DFT results

Formula & Space group & Method & Remark & Result \\
\hline
chromium niobium oxide CrNbO$_{3}$ & R-3c & PET-OMat-S (machine-learned potential) & without LO-TO splitting & top zone-centre optical mode 637 cm-1 \\
CdHg$_{5}$S$_{2}$Se$_{4}$ & P1 & hybrid DFT (HSE06) & - & theoretical band gap E$_{g}$ 0.27 eV \\
Pb2SnHgSe4 & P2/m & DFT (r2SCAN) & - & density of states N(E) averaged over approximately E$_{F}$ ± 0.2 eV 0.106 states/eV per atom \\
Au-Cu-Al compound AuCu$_{2}$Al & F-43m & r2SCAN+rVV10 & doubtful: it includes the strain energy of another functional's geometry & heat of formation -0.22 eV/atom \\